## 2H-MoSe2 (P63/mmc) with F on 1% of the Se sites (3.2×10²⁰ cm⁻³), bulk layered crystal, periodic array of neutral dopants, at the undoped r2SCAN+rVV10 lattice, site symmetry m, no spin-orbit coupling
LAK on r2SCAN+rVV10 geometries results
remark: not checked against measurements; another form is close in energy, and other methods may prefer it; other states lie between the host-like edges
theoretical Eg(doped) − Eg(undoped), taken between host-like band edges: 0.002 eV

## Si3Ge:Bi (P-4m2, [Bi] = 1.9×10²⁰ cm⁻³, 1.56% of Ge sites), ordered alloy, neutral dopants in a periodic supercell, undoped r2SCAN lattice parameters, without SOC
LAK on r2SCAN geometries results
remark: the same calculation in HSE06 missed its lab check
theoretical Eg(doped) − Eg(undoped), taken between host-like band edges: -0.072 eV